{"compound": "the aqueous oxidation of the Si-H bond of Si(GeH3)(OH)2-H (a cluster model of SiGe) by HO2⁻", "system": "3 further explicit waters, etchant at 1 mol/L, multistep oxidation", "method": "B3LYP-D4/C-PCM", "remark": "this method missed its lab check", "Gibbs energy rise at 25 °C (between the two points that set ωB97M-V's barrier) [kJ/mol]": 57.8}
{"compound": "the aqueous cleavage of the Zn-O bond of Zn(OH)(H2O)2-OZn(OH)(H2O)2 (a cluster model of an oxide of In, Ga, Zn or Sn, such as IGZO or ITO) by HF", "system": "3 further explicit waters, etchant at 1 mol/L, a path on which the metal first binds the new group", "method": "B3LYP-D4/C-PCM", "remark": "this method missed its lab check; the metal has fewer neighbors than in many solids, so may react far more easily than its film; the metal may hold too few waters; ωB97M-V's barriers on metals are below measured ones; forms with a further bridge, which can be much lower, were left out", "Gibbs energy rise at 25 °C (between the two points that set ωB97M-V's barrier) [kJ/mol]": 46.8}
{"compound": "aqueous reaction of water with Si(OH)3-NHSiH3 (a model cluster for silicon nitride) that breaks the Si–N bond with the help of H2PO4⁻", "system": "3 added explicit waters, c(etchant) = 1 mol/L, along the associative path", "method": "B3LYP-D4/C-PCM", "remark": "this method missed its lab check; ωB97M-V's Si-N barriers are far below those from measured etch rates", "Gibbs energy rise at 25 °C (between the two points that set ωB97M-V's barrier) [kJ/mol]": 52.4}
{"compound": "the aqueous oxidation of the Si-Ge bond of Si(OSiH3)3-GeH3 (a cluster model of SiGe under its native oxide) by H2O2", "system": "3 further explicit waters, etchant at 1 mol/L, multistep oxidation", "method": "B3LYP-D4/C-PCM", "remark": "this method missed its lab check; ωB97M-V's barriers for Ge and SiGe are far above those from measured etch rates", "Gibbs energy rise at 25 °C (between the two points that set ωB97M-V's barrier) [kJ/mol]": 111.5}